Computed values

substrate-free HfO$_2$ film 6 cation layers thick, cut parallel to the (111) plane of the monoclinic P21/c crystal, bare, doped with 1 La for Hf and 1 interstitial H per 49 Å² cell, dopants in the middle layers by one-shot HSE06 on r2SCAN+rVV10 orbitals and geometries (remark: not checked against measurements; the k-mesh can miss a band edge) → ionization energy of the surface with the higher vacuum level 7.92 eV, surface ionization potential on the side where the vacuum level lies lower 7.86 eV, electron affinity E$_{ea}$ of the termination with the higher vacuum energy 2.21 eV, electron affinity relative to the lower of the film's two vacuum levels 2.16 eV, theoretical E$_g$ (counting any surface states) 5.7 eV
substrate-free HfO$_2$ film with a thickness of 6 cation layers, cut parallel to the (111) plane of the polar Pca21 crystal, polar axis c, 1×2 cell, with 2 × (OH⁻ added on the positive face and H⁺ added on the negative face), doped with 2 Al for Hf and 1 O vacancy per 90 Å² cell, dopants in the outermost cation layer at the polarization's positive face by r2SCAN+rVV10 (remark: not checked against measurements; includes a lasting rearrangement of the host; sensitive to the arrangement of H; the k-mesh can miss a band edge) → ionization energy at the positive polar face 6.77 eV, ionization potential of the negatively polarized surface 6.20 eV, electron affinity of the positive polar surface 2.26 eV, electron affinity of the negative polar surface 1.69 eV, theoretical E$_g$ (counting any surface states) 4.5 eV
substrate-free ZrO$_2$ film with a thickness of 6 cation layers, cut parallel to the (010) plane of the polar Pca21 crystal, polar axis c, 2×1 cell, bare, doped with 2 N for O and 1 O vacancy per 54 Å² cell, dopants in the second cation layer by r2SCAN+rVV10 (remark: not checked against measurements; the doped film is only metastable; the k-mesh can miss a band edge) → dopant-side surface ionization potential 7.60 eV, ionisation energy of the far face 7.86 eV, surface electron affinity on the side of the slab closer to the dopants 4.08 eV, electron affinity of the far surface 4.34 eV, theoretical E$_g$ (counting any surface states) 3.5 eV
free-standing 4-cation-layer (0001) slab of hexagonal P-3m1 La$_2$O$_3$, indexed on a 3.9 × 3.9 × 6.1 Å cell, 2×2 cell, with 3 HCl taken up on each face per 53 Å² cell by r2SCAN+rVV10 (remark: not checked against measurements; the film left that phase as it relaxed, and what it became depends on the search; the phase may yet survive in DFT; sensitive to the arrangement of H; the k-mesh can miss a band edge) → ionization energy of the surface with the higher vacuum level 6.77 eV, surface ionization potential on the side where the vacuum level lies lower 6.67 eV, electron affinity E$_{ea}$ of the termination with the higher vacuum energy 2.91 eV, electron affinity relative to the lower of the film's two vacuum levels 2.81 eV, theoretical E$_g$ (counting any surface states) 3.9 eV
substrate-free HfO$_2$ film 8 cation layers thick, cut parallel to the (110) plane of the monoclinic P21/c crystal, with 3 HCl taken up on each face per 38 Å² cell by r2SCAN+rVV10 (remark: the same calculation in HSE06 missed its lab check; sensitive to the arrangement of H; the k-mesh can miss a band edge) → IP (bulk VBM, average of both sides) 8.82 eV
substrate-free ZrO$_2$ film with a thickness of 6 cation layers, cut parallel to the (010) plane of the polar Pca21 crystal, polar axis c, 2×1 cell, bare, doped with 2 Y for Zr and 1 O vacancy per 54 Å² cell, dopants in the second cation layer by one-shot HSE06 on r2SCAN+rVV10 orbitals and geometries (remark: not checked against measurements; the doped film is only metastable; the k-mesh can miss a band edge) → dopant-side surface ionization potential 8.76 eV, ionisation energy of the far face 8.44 eV, surface electron affinity on the side of the slab closer to the dopants 3.85 eV, electron affinity of the far surface 3.53 eV, theoretical E$_g$ (counting any surface states) 4.9 eV
freestanding (101)-oriented tetragonal Hf$_{0.5}$Zr$_{0.5}$O$_2$ (P42/nmc) thin film with a thickness of 6 cation layers, indexed on a 3.6 × 3.6 × 5.2 Å cell, Hf and Zr in alternate planes, 1×2 cell, bare, doped with 2 Y for Hf and 1 O vacancy per 90 Å² cell, dopants in the second cation layer at the face with the lower vacuum level before doping by one-shot HSE06 on r2SCAN+rVV10 orbitals and geometries (remark: not checked against measurements; the k-mesh can miss a band edge) → ionization potential, face with the higher vacuum level before doping 8.03 eV, ionisation energy at the face with the lower vacuum level before doping 7.68 eV, electron affinity at the face with the higher vacuum level before doping 2.34 eV, EA of the face with the lower vacuum level before doping 1.99 eV, theoretical E$_g$ (counting any surface states) 5.7 eV
freestanding (001)-oriented tetragonal Hf$_{0.5}$Zr$_{0.5}$O$_2$ (P42/nmc) thin film with a thickness of 6 cation layers, indexed on a 3.6 × 3.6 × 5.2 Å cell, Hf and Zr in alternate planes, with 2 × (O replaced by 2 F) on each face per 26 Å² cell by HSE06 on r2SCAN+rVV10 geometries (remark: this method missed its lab check; it may have no barrier to the lower form; only metastable; the k-mesh can miss a band edge) → IP (bulk VBM, average of both sides) 9.51 eV
unsupported orthorhombic GeO$_2$(100) film (α-PbO$_2$ type, Pbcn, 6 cation layers), indexed on a 4.3 × 5.3 × 4.8 Å cell, with 3 H2O taken up on each face per 25 Å² cell by one-shot HSE06 on r2SCAN+rVV10 orbitals and geometries (remark: this method missed its lab check; some molecules are loosely bound and turn easily; sensitive to the arrangement of H; the k-mesh can miss a band edge) → ionization energy from the bulk VBM at the surface with the higher vacuum level 8.20 eV, IP (bulk VBM, lower-vacuum-level side) 8.11 eV
substrate-free Hf$_{0.5}$Zr$_{0.5}$O$_2$ film with a thickness of 6 cation layers, cut parallel to the (100) plane of the polar Pca21 crystal, polar axis c, Hf and Zr in alternate planes, 1×2 cell, bare, doped with 2 Sc for Hf and 1 O vacancy per 51 Å² cell, dopants in the second cation layer at the face with the lower vacuum level before doping by one-shot HSE06 on r2SCAN+rVV10 orbitals and geometries (remark: not checked against measurements; the doped film is only metastable; the k-mesh can miss a band edge) → ionization potential, face with the higher vacuum level before doping 8.36 eV, ionisation energy at the face with the lower vacuum level before doping 7.95 eV, electron affinity at the face with the higher vacuum level before doping 3.34 eV, EA of the face with the lower vacuum level before doping 2.93 eV, theoretical E$_g$ (counting any surface states) 5.0 eV
6-cation-layer free-standing (001) slab of C2/m θ-Al$_2$O$_3$, indexed on a 11.8 × 2.9 × 5.6 Å cell, in-plane lattice relaxed, with areas as cut, bare by HSE06 on r2SCAN+rVV10 geometries (remark: not checked against measurements; the k-mesh can miss a band edge) → ionisation energy (mean of both faces) 9.47 eV, mean electron affinity of the two faces 4.49 eV
a free-standing (001) film of 6 cation layers cut from antipolar orthorhombic (Pbca) HfO2, indexed on a 10.0 × 5.2 × 5.0 Å cell, bare, doped with 1 Ti for Hf per 52 Å² cell, dopants in the second cation layer by one-shot HSE06 on r2SCAN+rVV10 orbitals and geometries (remark: not checked against measurements; the k-mesh can miss a band edge) → dopant-side surface ionization potential 7.65 eV, ionisation energy of the far face 7.84 eV, surface electron affinity on the side of the slab closer to the dopants 3.58 eV, electron affinity of the far surface 3.78 eV, theoretical E$_g$ (counting any surface states) 4.1 eV
a free-standing (210) film of 4 cation layers cut from brookite (Pbca) TiO2, indexed on a 9.2 × 5.4 × 5.1 Å cell, with 4 H2O taken up on each face per 73 Å² cell by r2SCAN+rVV10 (remark: the same calculation in HSE06 missed its lab check; sensitive to the arrangement of H; the k-mesh can miss a band edge) → ionization energy from the bulk VBM at the surface with the higher vacuum level 7.38 eV, IP (bulk VBM, lower-vacuum-level side) 7.00 eV